DD-PBE0 on HSE06 geometries gives a missing gallium atom neighboring tellurium on the arsenic site in zinc-blende GaAs (charge -1, spin 1/2, about Cs symmetry, nucleus: Ga with 4 As at 2.45 to 2.47 Å, 2.45 Å from the atom with the most spin) (remark: sensitive to the k-mesh; the isotropic part lacks core polarization) a Fermi contact term for ⁶⁹Ga of -32.7 MHz and a ⁶⁹Ga anisotropic hyperfine parameter b (A∥ = a + 2b) of 2.41 MHz.
HSE06+D3(BJ)//r2SCAN+rVV10 predicts that a single Co adatom on monolayer 1T-HfSe2 (remark: the same calculation in r2SCAN+rVV10 missed its lab check on metal adatoms; functionals disagree on its spin) has an E<sub>b</sub> of the adatom relative to the free atom (negative = bound) of -2.488 eV.
harmonic transition-state theory on r2SCAN+rVV10//rev-vdW-DF2 gives the decomposition of surface-bound SiH(CH<sub>3</sub>)<sub>3</sub> to surface-bound Si(CH<sub>3</sub>)<sub>3</sub> and H on Ru(0001) with 11.8 coadsorbed F atoms per nm² (lateral cell area: 1.02 nm²) (remark: the same calculation in rev-vdW-DF2 missed its lab check on clean surfaces' barriers; the barrier may be too high, as the path starts above the reactants' lowest state; may be too fast, as any rise to the separated fragments isn't counted) a log10 of the forward rate coefficient in s⁻¹ at 200 °C of 3.6, a log10 of the forward rate coefficient in s⁻¹ at 300 °C of 5.3 and a log10 of the forward rate coefficient in s⁻¹ at 400 °C of 6.4.
RPBE on r2SCAN geometries predicts that vacancy-mediated migration of bismuth in NiSi<sub>2</sub> (Fm-3m) (replacing silicon, with a silicon-site vacancy as its partner) (remark: not checked against measurements) has an impurity–vacancy binding energy (positive if attractive) of 0.86 eV.
BEEF-vdW on rev-vdW-DF2 geometries gives an ordered monolayer of the phosphonic acid C6H7O3P (R-PO(OH)2 → RPO3* + H2, R = phenyl) on clean platinum (111) surface (packing density 4.28 molecules/nm², 2 per supercell) (remark: this kind of calculation missed its lab check; such changes were mostly too negative) a coating-induced work function change of -1.59 eV.
HSE06 ΔSCF on r2SCAN geometries gives a Ga atom (neighbours O at 1.87, 1.91, 1.92, 1.92 and 2.17 Å; nearest metal Ga at 2.94 Å; 3.84 Å from the defect) at interstitial H (charge +1; as a hydroxyl; nearest metals In at 2.3 Å, In at 2.6 Å, In at 2.7 Å, In at 2.7 Å and Ga at 3.0 Å) in a-InGaO (In:Ga = 2:1) (remark: not checked against measurements; a learned potential made the glass; without the cell's charged background, about 0.2 eV higher per unit of positive charge) an E<sub>B</sub>(Ga 2p) − ⟨E<sub>B</sub>(Ga 2p, defect-free film)⟩ of 0.05 eV.
DFT-HSE06 predicts that tin at a substitutional site neighboring oxygen at a substitutional site in diamond (C) (charge -1, spin 1/2, about C1 symmetry, nucleus: O with 1 C at 1.30 Å and 1 Sn at 1.84 Å, part of the defect, 1.87 Å from the atom with the most spin) has an a<sub>iso</sub>(¹⁷O) of -204 MHz, a ¹⁷O dipolar hyperfine coupling T (A∥ = a<sub>iso</sub> + 2T) of -10.9 MHz, a ¹⁷O quadrupolar coupling constant C<sub>Q</sub> of -9.40 MHz, an asymmetry parameter η of 0.64, a spin-up minus spin-down electron count in the atom's Voronoi cell of 0.088 electrons and a site-projected net spin of s character (PAW sphere) of 0.022 electrons.
harmonic transition-state theory on rev-vdW-DF2 predicts that the decomposition of chemisorbed or physisorbed CH<sub>2</sub>NC(CH<sub>3</sub>)NCH to surface-bound CHNC(CH<sub>3</sub>)NCH and H on Al/Ru-terminated RuAl(110) (remark: this method missed its lab check on barriers) has a log10 of the forward rate coefficient in s⁻¹ at 200 °C of 12.2, a log10 of the forward rate coefficient in s⁻¹ at 300 °C of 12.4, a log10 of the forward rate coefficient in s⁻¹ at 400 °C of 12.6 and a log10 of the reverse rate coefficient in s⁻¹ per surface site at 300 °C, for unit coverages of the reacting species of 8.3.
transition-state theory on rev-vdW-DF2//r2SCAN+rVV10 predicts that the reaction SiH4 → SiH3* + H* (dissociative adsorption) on m-HfO<sub>2</sub>(-111) surface, adsorbate-free (lateral cell size 1.31 nm²) (remark: r2SCAN+rVV10 missed its lab check on barriers; a higher saddle may lie on the way) has a log10 of the barrier-crossing rate in s⁻¹ per vacant site from the gas phase at 300 °C and 1 Torr of 4.6, a log10 of the barrier-crossing rate in s⁻¹ per vacant site from the gas phase at 400 °C and 1 Torr of 4.2, a common logarithm of the rate coefficient in s⁻¹ for reaction from the adsorbed state at T = 100 °C of 11.3, a common logarithm of the rate coefficient in s⁻¹ for reaction from the adsorbed state at T = 200 °C of 11.7 and a common logarithm of the rate coefficient in s⁻¹ for reaction from the adsorbed state at T = 300 °C of 12.0.
r2SCAN+rVV10 on rescaled r2SCAN geometries gives one Cl atom captured by the Ti monovacancy in Ti<sub>2</sub>AlN (P6<sub>3</sub>/mmc) (Cl adjacent to 3 Ti, after one lattice Al hops into the Ti vacancy, counting the cost of creating the vacancy, Cl<sub>2</sub> gas as Cl source, pure Ti as sink for the removed atom) (remark: not checked against measurements) a heat of solution without zero-point correction of 2.91 eV and an impurity solution energy after r2SCAN zero-point correction of 2.94 eV.
harmonic transition-state theory on RPBE//rev-vdW-DF2 gives H<sub>2</sub>O* + F* → HF* + OH* over the Al/Cu-terminated (101) face of theta-CuAl<sub>2</sub> a log10 of the reverse rate coefficient in s⁻¹ per surface site at 300 °C, for unit coverages of the reacting species of 13.1.
rev-vdW-DF2 predicts that gaseous GaC9H23N2O in the saturated vapor over solid Ga2(C7H17N2O)2(Me)4 (C7H17N2O has SMILES CN(C)CC([O-])CN(C)C) (molecular crystal, sp. gr. P-1, primitive cell with 1 formula unit, packing borrowed from the In analogue (hypothetical), fully ordered model of a disordered crystal) (remark: this method missed its lab check on differences between like compounds; melting and decomposition are ignored; this method overstates metal-organics' vapor pressures, on average over tenfold; this functional's sublimation energies depend on the pseudopotentials) has a mole fraction in the saturated vapor at a total pressure of 1 Torr of 1.